With HSE06, we obtain for an As atom (bonded to 1 As at 2.48 Å, 2 Ga at 2.49 to 2.52 Å and 1 Al at 2.77 Å; 0.0 Å from the defect's centre; 1.0 Å into the GaAs from the interface) at an As dangling bond (backed by two Ga and one Al) (charge +1; 1.0 Å into the GaAs from the interface) in a stack of Al2O3 on As-terminated GaAs(001) (remark: one small model of the interface) a ground-state IAO charge of As of -0.08 e.